Computed values

CuGa5Se8 (#5) by the study of doping limits (r2SCAN, against HSE06's band edges) -> p-type doping limit above the valence-band top 0.19 eV, n-type doping limit below the conduction-band bottom 0.347 eV
ZnIn2SnN4 (Pmn21) by the study of doping limits (r2SCAN, against HSE06's band edges) -> p-type doping limit above the valence-band top 1.36 eV, n-type doping limit below the conduction-band bottom -1.03 eV, higher doping limit 1.36 eV
Zn2GaO2N (#186) by the study of doping limits (r2SCAN, against HSE06's band edges) -> p-type doping limit above the valence-band top 2.15 eV, n-type doping limit below the conduction-band bottom -0.72 eV
In2Se5 (#5) by the study of doping limits (r2SCAN+rVV10, against HSE06's band edges) -> p-type doping limit above the valence-band top 0.02 eV
chalcopyrite BeSiP2 by the study of doping limits (r2SCAN, against HSE06's band edges) -> p-type doping limit above the valence-band top 0.00 eV, n-type doping limit below the conduction-band bottom -0.36 eV
Na2ZnSnO4 (Pc) by the study of doping limits (r2SCAN+rVV10, against HSE06's band edges) -> p-type doping limit above the valence-band top 1.49 eV, n-type doping limit below the conduction-band bottom -1.068 eV
SnGeS2 (Pmc21) by the study of doping limits (r2SCAN+rVV10, against HSE06's band edges) -> p-type doping limit above the valence-band top -0.22 eV, n-type doping limit below the conduction-band bottom 0.44 eV
Sc11Ta3O24 (P1) by the study of doping limits (r2SCAN, against HSE06's band edges) -> p-type doping limit above the valence-band top 2.06 eV, n-type doping limit below the conduction-band bottom 1.32 eV, lower doping limit 1.32 eV
Hf2ZrN4 (#62) by the study of doping limits (r2SCAN, against HSE06's band edges) -> p-type doping limit above the valence-band top 0.50 eV, n-type doping limit below the conduction-band bottom -1.132 eV
NaCuO (#139) by the study of doping limits (r2SCAN, against HSE06's band edges) -> p-type doping limit above the valence-band top -0.32 eV, n-type doping limit below the conduction-band bottom -0.05 eV
Cd3BeS4 (#31) by the study of doping limits (r2SCAN+rVV10, against HSE06's band edges) -> p-type doping limit above the valence-band top -0.19 eV, n-type doping limit below the conduction-band bottom -0.23 eV
BaZnO2 (P3121) by the study of doping limits (r2SCAN, against HSE06's band edges) -> p-type doping limit above the valence-band top 0.45 eV
HgInPSe (#160) by the study of doping limits (r2SCAN, against HSE06's band edges) -> p-type doping limit above the valence-band top 0.98 eV
BeIn2GeN4 (#31) by the study of doping limits (r2SCAN+rVV10, against HSE06's band edges) -> p-type doping limit above the valence-band top 1.25 eV, n-type doping limit below the conduction-band bottom -0.99 eV
Zn3BeS4 (I-42m) by the study of doping limits (r2SCAN+rVV10, against HSE06's band edges) -> p-type doping limit above the valence-band top -0.26 eV, n-type doping limit below the conduction-band bottom 0.78 eV
BaTe3 (P-421m) by the study of doping limits (r2SCAN+rVV10, against HSE06's band edges) -> p-type doping limit above the valence-band top -0.09 eV
LiGeSbSe3 (#1) by the study of doping limits (r2SCAN+rVV10, against HSE06's band edges) -> p-type doping limit above the valence-band top 0.11 eV, n-type doping limit below the conduction-band bottom 0.57 eV
zinc-blende ZnS by the study of doping limits (r2SCAN, against HSE06's band edges) -> p-type doping limit above the valence-band top -0.36 eV, n-type doping limit below the conduction-band bottom 0.11 eV
tetragonal silver indium selenide by the study of doping limits (r2SCAN, against HSE06's band edges) -> p-type doping limit above the valence-band top -0.06 eV, n-type doping limit below the conduction-band bottom -0.29 eV
stannite Cu2HgSnSe4 (I-42m) by the study of doping limits (r2SCAN, against HSE06's band edges) -> p-type doping limit above the valence-band top 0.16 eV, n-type doping limit below the conduction-band bottom -0.35 eV
LuTa3O9 (#11) by the study of doping limits (r2SCAN, against HSE06's band edges) -> p-type doping limit above the valence-band top 1.36 eV, n-type doping limit below the conduction-band bottom -0.24 eV
orthorhombic Sb2Se3 (Pnma) by the study of doping limits (r2SCAN+rVV10, against HSE06's band edges) -> p-type doping limit above the valence-band top 0.09 eV, n-type doping limit below the conduction-band bottom 0.33 eV, higher doping limit 0.33 eV
InAsTe3 (#160) by the study of doping limits (r2SCAN+rVV10, against HSE06's band edges) -> p-type doping limit above the valence-band top 0.30 eV, n-type doping limit below the conduction-band bottom -0.13 eV
CaInIO6 (#163) by the study of doping limits (r2SCAN, against HSE06's band edges) -> p-type doping limit above the valence-band top 1.24 eV